HSE06 + spin-orbit coupling run on BaYGe4N7 [P63mc], electrons finished: Seebeck coefficient at 900 K and a carrier concentration of 1e+18 cm⁻³ = -472 μV/K, Seebeck coefficient at 900 K and a carrier concentration of 1e+19 cm⁻³ = -278 μV/K, Seebeck coefficient at 900 K and a carrier concentration of 1e+20 cm⁻³ = -113 μV/K
r2SCAN + spin-orbit coupling run on KSr(CO3)F [No. 187], CB electrons finished: Seebeck coefficient at 900 K and a carrier concentration of 1e+18 cm⁻³ = -574 μV/K, Seebeck coefficient at 900 K and a carrier concentration of 1e+19 cm⁻³ = -377 μV/K, Seebeck coefficient at 900 K and a carrier concentration of 1e+20 cm⁻³ = -189 μV/K
r2SCAN + spin-orbit coupling run on HgP2 [No. 160], CB electrons (remark: The undoped crystal's own electrons and holes change the coefficient by 10 μV/K or more up to 10¹⁸ per cm³ at 600 K and up to 10¹⁹ at 900 K, and the second set's often at heavier doping and lower temperature too. Those values hang on the gap, and on giving electrons and holes the same relaxation time. r2SCAN usually makes a gap too narrow. HSE06 gives these bands a gap of 0.66 eV) finished: Seebeck coefficient at 900 K and a carrier concentration of 1e+18 cm⁻³ = -164 μV/K, Seebeck coefficient at 900 K and a carrier concentration of 1e+19 cm⁻³ = -335 μV/K, Seebeck coefficient at 900 K and a carrier concentration of 1e+20 cm⁻³ = -273 μV/K, Seebeck coefficient at 900 K and a carrier concentration of 1e+21 cm⁻³ = -112 μV/K
HSE06 + spin-orbit coupling run on aragonite-type SrCO3, CB electrons finished: Seebeck coefficient at 900 K and a carrier concentration of 1e+18 cm⁻³ = -633 μV/K, Seebeck coefficient at 900 K and a carrier concentration of 1e+19 cm⁻³ = -435 μV/K, Seebeck coefficient at 900 K and a carrier concentration of 1e+20 cm⁻³ = -242 μV/K, Seebeck coefficient at 900 K and a carrier concentration of 1e+21 cm⁻³ = -83 μV/K
HSE06 + spin-orbit coupling run on chalcopyrite AgAlSe2, p-type carriers finished: Seebeck coefficient at 900 K and a carrier concentration of 1e+18 cm⁻³ = 766 μV/K, Seebeck coefficient at 900 K and a carrier concentration of 1e+19 cm⁻³ = 568 μV/K, Seebeck coefficient at 900 K and a carrier concentration of 1e+20 cm⁻³ = 372 μV/K, Seebeck coefficient at 900 K and a carrier concentration of 1e+21 cm⁻³ = 186 μV/K
HSE06 + spin-orbit coupling run on Li2PdF6 [No. 136], p-type carriers (remark: The holes are so heavy that they may hop rather than move in bands, which the calculation assumes) finished: Seebeck coefficient at 900 K and a carrier concentration of 1e+18 cm⁻³ = 855 μV/K, Seebeck coefficient at 900 K and a carrier concentration of 1e+19 cm⁻³ = 656 μV/K, Seebeck coefficient at 900 K and a carrier concentration of 1e+20 cm⁻³ = 458 μV/K, Seebeck coefficient at 900 K and a carrier concentration of 1e+21 cm⁻³ = 258 μV/K
r2SCAN + spin-orbit coupling run on C18H15AgN4O4 [No. 2], p-type carriers (remark: The holes are so heavy that they may hop rather than move in bands, which the calculation assumes) finished: Seebeck coefficient at 900 K and a carrier concentration of 1e+18 cm⁻³ = 728 μV/K, Seebeck coefficient at 900 K and a carrier concentration of 1e+19 cm⁻³ = 529 μV/K, Seebeck coefficient at 900 K and a carrier concentration of 1e+20 cm⁻³ = 329 μV/K, Seebeck coefficient at 900 K and a carrier concentration of 1e+21 cm⁻³ = 115 μV/K
HSE06 + spin-orbit coupling run on BaCaSi [No. 129], p-type carriers finished: Seebeck coefficient at 900 K and a carrier concentration of 1e+18 cm⁻³ = -177 μV/K, Seebeck coefficient at 900 K and a carrier concentration of 1e+19 cm⁻³ = 32 μV/K, Seebeck coefficient at 900 K and a carrier concentration of 1e+20 cm⁻³ = 340 μV/K, Seebeck coefficient at 900 K and a carrier concentration of 1e+21 cm⁻³ = 181 μV/K
r2SCAN + spin-orbit coupling run on AgAsS2 [No. 148], CB electrons finished: Seebeck coefficient at 900 K and a carrier concentration of 1e+18 cm⁻³ = -724 μV/K, Seebeck coefficient at 900 K and a carrier concentration of 1e+19 cm⁻³ = -527 μV/K, Seebeck coefficient at 900 K and a carrier concentration of 1e+20 cm⁻³ = -327 μV/K, Seebeck coefficient at 900 K and a carrier concentration of 1e+21 cm⁻³ = -116 μV/K
r2SCAN + spin-orbit coupling run on CdAl4O7 [C2/c], holes finished: Seebeck coefficient at 900 K and a carrier concentration of 1e+18 cm⁻³ = 737 μV/K, Seebeck coefficient at 900 K and a carrier concentration of 1e+19 cm⁻³ = 538 μV/K, Seebeck coefficient at 900 K and a carrier concentration of 1e+20 cm⁻³ = 339 μV/K, Seebeck coefficient at 900 K and a carrier concentration of 1e+21 cm⁻³ = 130 μV/K
r2SCAN + spin-orbit coupling run on Tl3TaS4 [No. 217], p-type carriers finished: Seebeck coefficient at 900 K and a carrier concentration of 1e+18 cm⁻³ = 797 μV/K, Seebeck coefficient at 900 K and a carrier concentration of 1e+19 cm⁻³ = 599 μV/K, Seebeck coefficient at 900 K and a carrier concentration of 1e+20 cm⁻³ = 401 μV/K, Seebeck coefficient at 900 K and a carrier concentration of 1e+21 cm⁻³ = 206 μV/K
r2SCAN + spin-orbit coupling run on ThSe3 [No. 11], p-type carriers (remark: The undoped crystal's own electrons and holes change the coefficient by 10 μV/K or more up to 10¹⁸ per cm³ at 900 K, and the second set's often at heavier doping and lower temperature too. Those values hang on the gap, and on giving electrons and holes the same relaxation time. r2SCAN usually makes a gap too narrow. HSE06 gives these bands a gap of 2.04 eV) finished: Seebeck coefficient at 900 K and a carrier concentration of 1e+18 cm⁻³ = 736 μV/K, Seebeck coefficient at 900 K and a carrier concentration of 1e+19 cm⁻³ = 580 μV/K, Seebeck coefficient at 900 K and a carrier concentration of 1e+20 cm⁻³ = 382 μV/K, Seebeck coefficient at 900 K and a carrier concentration of 1e+21 cm⁻³ = 188 μV/K
HSE06 + spin-orbit coupling run on MgSe [No. 160], p-type carriers finished: Seebeck coefficient at 900 K and a carrier concentration of 1e+18 cm⁻³ = 732 μV/K, Seebeck coefficient at 900 K and a carrier concentration of 1e+19 cm⁻³ = 534 μV/K, Seebeck coefficient at 900 K and a carrier concentration of 1e+20 cm⁻³ = 338 μV/K, Seebeck coefficient at 900 K and a carrier concentration of 1e+21 cm⁻³ = 159 μV/K
r2SCAN + spin-orbit coupling run on MgCd2O3 [No. 164], CB electrons finished: Seebeck coefficient at 900 K and a carrier concentration of 1e+18 cm⁻³ = -438 μV/K, Seebeck coefficient at 900 K and a carrier concentration of 1e+19 cm⁻³ = -248 μV/K, Seebeck coefficient at 900 K and a carrier concentration of 1e+20 cm⁻³ = -92 μV/K
HSE06 + spin-orbit coupling run on BaV2O6 [No. 21], p-type carriers finished: Seebeck coefficient at 900 K and a carrier concentration of 1e+18 cm⁻³ = 777 μV/K, Seebeck coefficient at 900 K and a carrier concentration of 1e+19 cm⁻³ = 578 μV/K, Seebeck coefficient at 900 K and a carrier concentration of 1e+20 cm⁻³ = 380 μV/K, Seebeck coefficient at 900 K and a carrier concentration of 1e+21 cm⁻³ = 185 μV/K
HSE06 + spin-orbit coupling run on monoclinic SiP2O7 [No. 14], CB electrons finished: Seebeck coefficient at 900 K and a carrier concentration of 1e+18 cm⁻³ = -548 μV/K, Seebeck coefficient at 900 K and a carrier concentration of 1e+19 cm⁻³ = -351 μV/K, Seebeck coefficient at 900 K and a carrier concentration of 1e+20 cm⁻³ = -165 μV/K